First-principles data

P21/c Hf$_{0.5}$Zr$_{0.5}$O$_2$ with 12.5% of the cations replaced by Bi, charge-balanced by O vacancies at 3.12% site concentration, cell and ions relaxed to zero stress, single Hf$_{14}$Zr$_{14}$Bi$_4$O$_{62}$ SQS cell | r²SCAN+rVV10 | average transverse effective charge Z*$_T$ of Bi: 4.42 e | average transverse effective charge Z*$_T$ of Hf: 5.21 e | average transverse effective charge Z*$_T$ of Zr: 5.31 e | average transverse effective charge Z*$_T$ of O: -2.66 e
monoclinic (P21/c) Hf0.5Zr0.5O2 with Bi on 18.8% of the cation sites and compensating vacancies on 4.69% of the O sites, stress-free, one quasi-random Hf13Zr13Bi6O61 cell | r²SCAN+rVV10 | average transverse effective charge Z*$_T$ of Bi: 4.43 e | average transverse effective charge Z*$_T$ of Hf: 5.24 e | average transverse effective charge Z*$_T$ of Zr: 5.28 e | average transverse effective charge Z*$_T$ of O: -2.68 e